Computed values

[r2SCAN molecular dynamics] bare TiN(111), ending in Ti, recoil ejection of N from the surface, kick along the outward normal to the N atom, which has 6 N-Ti bonds to the surface and lies 1.14 Å below the highest atom, 0.93 nm² cell at 0 K, one trajectory after a recoil of 9.892 eV: increase in potential energy at t = 4.73 fs = 1.44 eV, increase in potential energy at t = 10.02 fs = 2.81 eV, increase in potential energy at t = 14.6 fs = 1.76 eV, increase in potential energy at t = 19.8 fs = 1.43 eV, increase in potential energy at t = 24.27 fs = 3.07 eV, increase in potential energy at t = 30.63 fs = 5.64 eV
[r2SCAN molecular dynamics] α-quartz SiO2(0001) with 9.7 geminal silanols per nm², after 6.3 exchanges per nm² of OH for Cl, one impact of a neutral 25 eV Ar atom, incident along the normal, aimed at a point 0.1 Å from the highest Si atom, on a line that passes 1.97 Å from Cl 2.7 Å above the top and 1.32 Å from H 1.7 Å above the top, slab at 0 K, depths below the host's highest atom, negative above it (remark: the total energy wasn't well conserved; one trajectory, not a mean): increase in potential energy at t = 1.2 fs = -0.01 eV, increase in potential energy at t = 7.1 fs = 0.08 eV, increase in potential energy at t = 13 fs = 0.51 eV, increase in potential energy at t = 19 fs = 1.71 eV, increase in potential energy at t = 25.1 fs = 2.62 eV, increase in potential energy at t = 31.4 fs = 1.61 eV
[r2SCAN molecular dynamics] F/Cu(111) at a coverage of 6.1 atoms/nm², recoil ejection of CuF from the surface, kick along the outward normal to the group CuF as a whole with ligands that it shared with its neighbours, which has 9 Cu-Cu and 2 F-Cu bonds to the surface and whose Cu lies 1.44 Å below the highest atom, 0.66 nm² cell at 0 K, one trajectory after a recoil of 5.356 eV (remark: may be off, as the trajectory didn't conserve energy well): increase in potential energy at t = 145.53 fs = 3.92 eV, increase in potential energy at t = 181.49 fs = 4.29 eV, increase in potential energy at t = 217.45 fs = 4.53 eV
[r2SCAN molecular dynamics] Si(111) surface terminated by one H per top-layer Si, after replacement of 5.2 per nm² of the H by F, one impact of a neutral 25 eV Ar atom, incident along the normal, aimed at a point 0.1 Å from the highest Si atom, on a line that passes 0.10 Å from H 1.5 Å above the top and 0.10 Å from Si at the top, slab at 0 K, depths below the host's highest atom, negative above it (remark: one trajectory, not a mean): increase in potential energy at t = 1.2 fs = 0.00 eV, increase in potential energy at t = 7.1 fs = 0.11 eV, increase in potential energy at t = 13 fs = 1.01 eV, increase in potential energy at t = 19 fs = 4.89 eV, increase in potential energy at t = 22.2 fs = 7.43 eV, increase in potential energy at t = 26.6 fs = 4.12 eV
[r2SCAN molecular dynamics] reconstructed bare m-HfO₂ (001), with O swapped for 2 F at 5.7 nm⁻², recoil ejection of HfF4 from the surface, kick along the outward normal to the group HfF4 as a whole with ligands that it shared with its neighbours, which has 3 Hf-O and 3 F-Hf bonds to the surface and whose Hf lies 1.69 Å below the highest atom, 1.06 nm² cell at 0 K, one trajectory after a recoil of 11.91 eV (remark: may be off, as the trajectory didn't conserve energy well): increase in potential energy at t = 20.04 fs = 1.83 eV, increase in potential energy at t = 38.04 fs = 3.12 eV, increase in potential energy at t = 62.04 fs = 4.52 eV, increase in potential energy at t = 89.04 fs = 6.30 eV, increase in potential energy at t = 123.65 fs = 7.81 eV, increase in potential energy at t = 164.52 fs = 7.80 eV
[r2SCAN molecular dynamics] W(110) surface, bare before 14.2 O per nm² were added, one impact of a neutral 15 eV Ar atom, incident along the normal, aimed at a point 0.1 Å from the highest atom, which is O, on a line that passes 0.11 Å from O 1.2 Å above the top and 1.60 Å from W at the top, slab at 0 K, depths below the host's highest atom, negative above it (remark: one trajectory, not a mean): increase in potential energy at t = 1.3 fs = -0.02 eV, increase in potential energy at t = 8.9 fs = 0.10 eV, increase in potential energy at t = 16.6 fs = 1.43 eV, increase in potential energy at t = 26.3 fs = 6.85 eV, increase in potential energy at t = 28.1 fs = 7.62 eV, increase in potential energy at t = 67.9 fs = 5.87 eV
[r2SCAN molecular dynamics] clean β-Si₃N₄ (0001) surface after reconstruction, one impact of a neutral 50 eV Ar atom, incident at 75° from the normal, on a line that passes 0.98 Å from N at the top and 1.38 Å from Si 0.6 Å below the top, slab at 0 K, depths below the host's highest atom, negative above it (remark: one trajectory, not a mean): increase in potential energy at t = 169.7 fs = 5.56 eV
[r2SCAN molecular dynamics] clean Ge(100)-p(2×2) buckled-dimer surface after addition of 1.6 O atoms per nm², recoil ejection of Ge from the surface, kick along the outward normal to the Ge atom, which has 3 Ge-Ge and 2 Ge-O bonds to the surface and lies 0.82 Å below the highest atom, 1.28 nm² cell at 0 K, one trajectory after a recoil of 5.984 eV: increase in potential energy at t = 14.63 fs = 0.95 eV, increase in potential energy at t = 27.8 fs = 1.99 eV, increase in potential energy at t = 45.05 fs = 2.15 eV, increase in potential energy at t = 62.99 fs = 2.40 eV, increase in potential energy at t = 83.99 fs = 3.34 eV, increase in potential energy at t = 110.99 fs = 4.20 eV
[r2SCAN molecular dynamics] MgO(100) with each replaced O exchanged for 2 F, 0.7 per nm², starting from the bare surface, recoil ejection of MgF2 from the surface, kick along the outward normal to the group MgF2 as a whole with ligands that it shared with its neighbours, which has 4 Mg-O and 5 F-Mg bonds to the surface and whose Mg lies 1.41 Å below the highest atom, 1.41 nm² cell at 0 K, one trajectory after a recoil of 11.7 eV: increase in potential energy at t = 8.86 fs = 1.11 eV, increase in potential energy at t = 18.44 fs = 2.82 eV, increase in potential energy at t = 28.82 fs = 4.35 eV, increase in potential energy at t = 41.1 fs = 5.80 eV, increase in potential energy at t = 57.71 fs = 6.62 eV, increase in potential energy at t = 78.86 fs = 8.00 eV
[r2SCAN molecular dynamics] hydroxylated β-Ga2O3(010), with 5.8 terminal OH and 5.8 bridging OH per nm², recoil ejection of H from the surface, kick along the outward normal to the H atom, which has 1 H-O bond to the surface and is outermost, 1.37 nm² cell at 0 K, one trajectory after a recoil of 5.703 eV: increase in potential energy at t = 1.79 fs = 2.53 eV, increase in potential energy at t = 4.55 fs = 4.56 eV, increase in potential energy at t = 9.21 fs = 5.17 eV, increase in potential energy at t = 15.95 fs = 5.37 eV, increase in potential energy at t = 23.96 fs = 5.42 eV
[r2SCAN molecular dynamics] monolayer of MoS2, then modified (added Cl: 8.6 per nm²), recoil ejection of MoCl5 from the surface, kick along the outward normal to the group MoCl5 as a whole, which has 1 Mo-S bond to the surface and whose Mo lies 1.66 Å below the highest atom, 1.40 nm² cell at 0 K, one trajectory after a recoil of 1.24 eV: increase in potential energy at t = 58.47 fs = 0.33 eV, increase in potential energy at t = 139.15 fs = 0.65 eV, increase in potential energy at t = 253.81 fs = 0.82 eV, increase in potential energy at t = 385.46 fs = 0.78 eV, increase in potential energy at t = 529.84 fs = 0.80 eV, increase in potential energy at t = 665.73 fs = 0.76 eV
[r2SCAN molecular dynamics] bare (110) face of Mo, one impact of a neutral 50 eV Ar atom, incident along the normal, aimed at a point 0.1 Å from the highest Mo atom, on a line that passes 0.10 Å from Mo at the top and 1.47 Å from Mo 2.1 Å below the top, slab at 0 K, depths below the host's highest atom, negative above it (remark: one trajectory, not a mean): increase in potential energy at t = 566.6 fs = 10.58 eV
[r2SCAN molecular dynamics] bare (111) face of Pt, one impact of a neutral 4 eV Xe atom, incident at 45° from the normal, on a line that passes 0.89 Å from Pt at the top and 1.11 Å from Pt at the top, slab at 0 K, depths below the host's highest atom, negative above it (remark: one trajectory, not a mean): increase in potential energy at t = 148.4 fs = 1.94 eV, increase in potential energy at t = 178.4 fs = 1.09 eV, increase in potential energy at t = 214.4 fs = 1.16 eV, increase in potential energy at t = 250.4 fs = 1.05 eV, increase in potential energy at t = 322.4 fs = 0.76 eV, increase in potential energy at t = 358.4 fs = 0.67 eV
[r2SCAN molecular dynamics] amorphous Si2N2O with 1.7 NH2, 3.4 OH and 3.4 NH per nm², recoil ejection of O from the surface, kick along the outward normal to the O atom, which has 2 O-Si bonds to the surface and lies 2.79 Å below the highest atom, 1.18 nm² cell at 0 K, one trajectory after a recoil of 17.06 eV (remark: a learned potential made the glass): increase in potential energy at t = 3.79 fs = 1.02 eV, increase in potential energy at t = 7.83 fs = 3.98 eV, increase in potential energy at t = 11.72 fs = 7.37 eV, increase in potential energy at t = 17.81 fs = 9.31 eV, increase in potential energy at t = 25.45 fs = 9.63 eV, increase in potential energy at t = 33.88 fs = 10.54 eV
[r2SCAN molecular dynamics] clean Si₀.₅Ge₀.₅(100)-p(2×2) surface with buckled dimers, recoil ejection of Ge from the surface, kick along the outward normal to the Ge atom, which has 3 Ge-Ge and 1 Ge-Si bonds to the surface and lies 1.50 Å below the highest atom, 1.22 nm² cell at 0 K, one trajectory after a recoil of 9.73 eV: increase in potential energy at t = 92.29 fs = 5.52 eV, increase in potential energy at t = 112.6 fs = 6.43 eV, increase in potential energy at t = 136.05 fs = 7.36 eV, increase in potential energy at t = 167.85 fs = 7.87 eV, increase in potential energy at t = 199.64 fs = 7.62 eV
[r2SCAN molecular dynamics] AlN(101̄0) terminated by one F per surface Al atom and one H per surface N atom, recoil ejection of AlF from the surface, kick along the outward normal to the group AlF as a whole, which has 3 Al-N bonds to the surface and whose Al lies 1.56 Å below the highest atom, 0.93 nm² cell at 0 K, one trajectory after a recoil of 14.74 eV: increase in potential energy at t = 86.9 fs = 11.61 eV, increase in potential energy at t = 116.44 fs = 10.53 eV